{"compound": "lithium thallium silver bromide Li2TlAg3Br6", "space_group": "C2/m", "method": "r2SCAN+rVV10", "nearest neighbours (Li–Br) [Å]": 2.58, "nearest neighbours (Ag–Br) [Å]": 2.65, "nearest neighbours (Tl–Br) [Å]": 3.16}
{"compound": "NaFe(PO4)F", "space_group": "C2/c", "method": "r2SCAN+U", "nearest neighbours (P–O) [Å]": 1.54, "nearest neighbours (Fe–F) [Å]": 1.94, "nearest neighbours (Na–F) [Å]": 2.16}
{"compound": "manganese zirconium niobium oxide MnZrNbO6", "space_group": "P42nm", "method": "r2SCAN+U", "nearest neighbours (Nb–O) [Å]": 1.91, "nearest neighbours (Mn–O) [Å]": 1.95, "nearest neighbours (Zr–O) [Å]": 2.07}
{"compound": "Rb2Se3O7", "space_group": "P-1", "method": "r²SCAN", "nearest neighbours (Se–O) [Å]": 1.63, "nearest neighbours (Rb–O) [Å]": 2.81}
{"compound": "lithium technetium hydride Li3TcH6", "space_group": "Pnnm", "method": "r²SCAN", "nearest neighbours (Tc–H) [Å]": 1.77, "nearest neighbours (Li–H) [Å]": 1.80}
{"compound": "calcium copper plutonium sulfide CaCuPuS3", "space_group": "Cmcm", "method": "r²SCAN", "nearest neighbours (Cu–S) [Å]": 2.31, "nearest neighbours (Pu–S) [Å]": 2.77, "nearest neighbours (Ca–S) [Å]": 2.88}
{"compound": "LaAg4Ga", "space_group": "F-43m", "method": "r²SCAN", "nearest neighbours (Ag–Ag) [Å]": 2.78, "nearest neighbours (Ag–Ga) [Å]": 3.27, "nearest neighbours (La–Ag) [Å]": 3.28}
{"compound": "Y6SbTe5", "space_group": "C2/m", "method": "r2SCAN+rVV10", "nearest neighbours (Y–Sb) [Å]": 3.00, "nearest neighbours (Y–Te) [Å]": 3.07}
{"compound": "Zr8Sn2Sb", "space_group": "C2/m", "method": "r²SCAN", "nearest neighbours (Zr–Sn) [Å]": 3.01, "nearest neighbours (Zr–Sb) [Å]": 3.10}
{"compound": "ordered Hf0.5Zr0.5Pd", "space_group": "Pmc21", "method": "r²SCAN", "nearest neighbours (Zr–Pd) [Å]": 2.76, "nearest neighbours (Hf–Pd) [Å]": 2.79}
{"compound": "V-W-Cr compound V3W2Cr4", "space_group": "P-3m1", "method": "r²SCAN", "nearest neighbours (Cr–Cr) [Å]": 2.49, "nearest neighbours (V–Cr) [Å]": 2.52, "nearest neighbours (W–Cr) [Å]": 2.55}
{"compound": "europium ytterbium niobium oxide Eu2YbNbO6", "space_group": "P21/c", "method": "r²SCAN", "nearest neighbours (Nb–O) [Å]": 2.00, "nearest neighbours (Yb–O) [Å]": 2.25, "nearest neighbours (Eu–O) [Å]": 2.42}
{"compound": "Y-Zr-Pd-Al compound YZrPd4Al2", "space_group": "P-6m2", "method": "r²SCAN", "nearest neighbours (Pd–Al) [Å]": 2.59, "nearest neighbours (Zr–Pd) [Å]": 2.86, "nearest neighbours (Y–Pd) [Å]": 2.95}
{"compound": "Ti-Pd-Bi compound TiPd6Bi", "space_group": "P4/mmm", "method": "r²SCAN", "nearest neighbours (Pd–Pd) [Å]": 2.72, "nearest neighbours (Ti–Pd) [Å]": 2.72, "nearest neighbours (Pd–Bi) [Å]": 2.82}
{"compound": "Rb2SbCl3F2", "space_group": "P-1", "method": "r2SCAN+rVV10", "nearest neighbours (Sb–F) [Å]": 1.96, "nearest neighbours (Sb–Cl) [Å]": 2.65, "nearest neighbours (Rb–F) [Å]": 2.98}
{"compound": "Ag-In compound Ag5In", "space_group": "Cmmm", "method": "r²SCAN", "nearest neighbours (Ag–Ag) [Å]": 2.87, "nearest neighbours (Ag–In) [Å]": 2.93}
{"compound": "C18H20N4O6", "space_group": "P-1", "method": "r2SCAN+rVV10", "nearest neighbours (H–N) [Å]": 1.03, "nearest neighbours (H–O) [Å]": 1.06, "nearest neighbours (C–H) [Å]": 1.08, "nearest neighbours (C–O) [Å]": 1.22, "nearest neighbours (C–N) [Å]": 1.34}
{"compound": "Sr-Sc-Pt-In compound SrScPt2In", "space_group": "I-4m2", "method": "r²SCAN", "nearest neighbours (Pt–Pt) [Å]": 2.65, "nearest neighbours (Pt–In) [Å]": 2.75, "nearest neighbours (Sc–Pt) [Å]": 2.75, "nearest neighbours (Sr–Pt) [Å]": 3.35}
{"compound": "calcium copper magnesium oxide CaCuMg6O8", "space_group": "P4/mmm", "method": "r²SCAN", "nearest neighbours (Mg–O) [Å]": 2.00, "nearest neighbours (Cu–O) [Å]": 2.12, "nearest neighbours (Ca–O) [Å]": 2.16}
{"compound": "Cu2Au2Ga", "space_group": "C2/c", "method": "r²SCAN", "nearest neighbours (Cu–Ga) [Å]": 2.54, "nearest neighbours (Au–Ga) [Å]": 2.65}
{"compound": "GdZn3N3", "space_group": "P63/mmc", "method": "r²SCAN", "nearest neighbours (Zn–N) [Å]": 1.98, "nearest neighbours (Gd–N) [Å]": 2.43}
{"compound": "C6H6N2O3", "space_group": "P-1", "method": "r2SCAN+rVV10", "nearest neighbours (H–N) [Å]": 1.03, "nearest neighbours (C–H) [Å]": 1.08, "nearest neighbours (C–O) [Å]": 1.21, "nearest neighbours (C–C) [Å]": 1.33, "nearest neighbours (C–N) [Å]": 1.37}
{"compound": "silver niobium sulfide AgNb4S8", "space_group": "R3m", "method": "r2SCAN+rVV10", "nearest neighbours (Ag–S) [Å]": 2.40, "nearest neighbours (Nb–S) [Å]": 2.46}
{"compound": "lanthanum indium silicide La12InSi5", "space_group": "Immm", "method": "r²SCAN", "nearest neighbours (Si–Si) [Å]": 2.39, "nearest neighbours (La–Si) [Å]": 3.06, "nearest neighbours (La–In) [Å]": 3.51}
{"compound": "Ba3Al(BO3)3", "space_group": "R-3", "method": "r²SCAN", "nearest neighbours (B–O) [Å]": 1.38, "nearest neighbours (Al–O) [Å]": 1.91, "nearest neighbours (Ba–O) [Å]": 2.72}
{"compound": "thallium actinium plutonium oxide Tl2AcPu3O12", "space_group": "R-3m", "method": "r²SCAN", "nearest neighbours (Pu–O) [Å]": 1.84, "nearest neighbours (Tl–O) [Å]": 2.68, "nearest neighbours (Ac–O) [Å]": 2.72}
{"compound": "barium copper antimonide BaCuSb3", "space_group": "Cmcm", "method": "r2SCAN+rVV10", "nearest neighbours (Cu–Sb) [Å]": 2.63, "nearest neighbours (Ba–Sb) [Å]": 3.52}
{"compound": "La-Y-Cu compound LaY2Cu", "space_group": "P4mm", "method": "r²SCAN", "nearest neighbours (Y–Cu) [Å]": 2.95, "nearest neighbours (La–Cu) [Å]": 3.21, "nearest neighbours (Y–Y) [Å]": 3.58}
{"compound": "Zr3Rh2Zn", "space_group": "P4/mmm", "method": "r²SCAN", "nearest neighbours (Zr–Rh) [Å]": 2.83, "nearest neighbours (Zr–Zn) [Å]": 2.88}
{"compound": "cerium manganese iodide CeMn2I8", "space_group": "C2/m", "method": "r2SCAN+U+rVV10", "nearest neighbours (Mn–I) [Å]": 2.71, "nearest neighbours (Ce–I) [Å]": 2.93}
{"compound": "cesium lithium thorium selenide CsLiThSe3", "space_group": "Cmcm", "method": "r2SCAN+rVV10", "nearest neighbours (Li–Se) [Å]": 2.54, "nearest neighbours (Th–Se) [Å]": 2.91, "nearest neighbours (Cs–Se) [Å]": 3.63}
{"compound": "barium nickel arsenide BaNi3As3", "space_group": "Pm-3n", "method": "r²SCAN", "nearest neighbours (Ni–As) [Å]": 2.30, "nearest neighbours (Ba–Ni) [Å]": 3.63}